ScNi2Si2 [I4/mmm] / RPBE (remark: not checked against measurements) / squared Drude plasma energy (along a): 17.7 eV² / squared Drude plasma energy (along c): 35.9 eV²
H2* on ScSi(010) (Sc/Si termination, cell with c < a < b) / optB88-vdW//rev-vdW-DF2 (remark: the same calculation in rev-vdW-DF2 missed its lab check on binding energies) / harmonic free energy of adsorption at 10 Pa (200 °C): 0.66 eV / harmonic free energy of adsorption at 10 Pa (300 °C): 0.84 eV / harmonic free energy of adsorption at 10 Pa (400 °C): 1.01 eV
unpassivated germanium (100) in the p(2×2) tilted-dimer structure, C atom (bonded to 3 H and N; one of 2 alike) of intact adsorbed SiMe3(NMe2), coverage 0.78 per nm² / PBEsol ΔSCF on r²SCAN+rVV10 geometries (remark: its lab check passed, but had no case like this) / core-level C 1s binding energy (from the vacuum level of the adsorbate-free surface, calibrated to one measured line): 290.56 eV
the reaction (MeCp)* → cyclo[C(CH2)CHCHCHCH]* + H* on Ir(211) / rev-vdW-DF2 / C-H distance in the transition state (breaking bond): 2.47 Å / magnitude of the transition state's imaginary frequency (rigid slab): 398 cm-1 / net Bader charge on the adsorbate in the transition state: -0.13 e / zero-point correction to the forward barrier: -0.15 eV
MnP-type nickel monosilicide, gold–vacancy pair moving on the nickel sublattice, path: the lowest for long-range travel along one line / GGA-PBEsol (remark: a rival form or path lies close; not checked against measurements) / migration barrier at a hydrostatic volume change of -1.5%: 2.572 eV / migration barrier at a hydrostatic volume change of +1.5%: 2.465 eV / migration barrier at +2% biaxial strain in the (001) plane: 2.412 eV / migration barrier at -1% strain under uniaxial stress along [100]: 2.505 eV / migration barrier at +1% strain under uniaxial stress along [100]: 2.524 eV
a shorted capacitor of wurtzite Al0.67Sc0.33N (0001) between Zr(0001) electrodes, 8 cation planes thick, ordered alloy with zigzag chains of the rarer cation, hcp Zr strained to fit the film, single domain / PBEsol with a finer k-mesh on r²SCAN+rVV10 geometries (remark: the same calculation in HSE06 missed its lab check; an interface reacted; a band edge may be pinned at the Fermi level) / electron barrier (interface that the polarization points away from): 0.17 eV / electron barrier (interface that the polarization points toward): 0.24 eV / hole barrier (interface that the polarization points away from): 2.58 eV / hole barrier (interface that the polarization points toward): 2.51 eV
bare Ru(0001) surface, O atom (bonded to C) of intact adsorbed CO, coverage 0.99 per nm² / r²SCAN on r²SCAN+rVV10 geometries / Bader charge of O (ground state): -1.14 e / Bader charge of O (with the core hole, counting its charge): -0.72 e / adsorbate's gain of Bader electrons with the core hole (which overstates the charge transfer): 0.91
monoclinic (P21/c) HfO2, clamped to the polar phase's (011) plane at -2% biaxial strain, in its own lowest orientation / r²SCAN+rVV10 / mean Born effective charge of Hf: 5.16 e / mean Born effective charge of O: -2.58 e
(2×1)-reconstructed Si(100) surface with each dimer atom capped by one H, surface Si atom (bonded to 3 Si, and to Ir of the adsorbate; 0.2 Å above the adsorbate-free surface's top heavy atom) beside the adsorbed product of the step Si-H* + Ir(acac)3 → Si-Ir(acac)2* + Hacac, coverage 0.85 per nm² / r²SCAN ΔSCF on r²SCAN+rVV10 geometries (remark: its lab check passed, but had no case like this; the product may have lower forms) / core-level Si 2p3/2 binding energy (from the vacuum level of the adsorbate-free surface, calibrated to one measured line): 104.28 eV / core-level Si 2p3/2 binding-energy shift (relative to the substrate's own line): 0.43 eV / initial-state part of the Si 2p3/2 shift (relative to the substrate's own line): 0.37 eV / final-state (screening) part of the Si 2p3/2 shift (relative to the substrate's own line): 0.06 eV
unsupported (111) nanosheet comprising 4 cationic layers of orthorhombic Pca21-ZrO2, polar axis c, 1×2 cell, with 1 × (O²⁻ added on the positive face and O²⁻ taken off on the negative face) per 92 Å² cell / LDA on r²SCAN+rVV10 geometries (remark: not checked against measurements) / surface energy (mean of both faces): 1.46 J/m² / energy relative to the bulk monoclinic (P21/c) phase: 562.3 meV per cation / energy of the crystal that it was cut from relative to the bulk monoclinic (P21/c) phase: 40.1 meV per cation / energy change from the bare film (per pair of charges put on the faces, negative if favorable): -0.468 eV / vacuum level at the polarization's positive face minus that at its negative face: 0.21 eV
gas-phase abstraction from RhCl(PF3)2 by SiH3 to form Rh(PF3)2 and SiH3Cl / ωB97M-V//ωB97X-D3(BJ) (remark: this method missed its lab check on activation energies; the saddle lies below the separated products; part of the path wasn't followed, so the barrier may be higher) / transition-state enthalpy at 298 K (relative to the separated reactants, doublet path): -157.3 kJ/mol
bare Rh(111), Br atom (in BrSi; bonded to Si) of reacted SiBr4 (split into BrSi (on Rh) and 3 × Br (on Rh)), coverage 1.01 per nm² / r²SCAN on r²SCAN+rVV10 geometries (remark: other products may be lower) / Bader charge of Br (ground state): -0.66 e / Bader charge of Br (with the core hole, counting its charge): -0.04 e / adsorbate's gain of Bader electrons with the core hole (which overstates the charge transfer): 0.97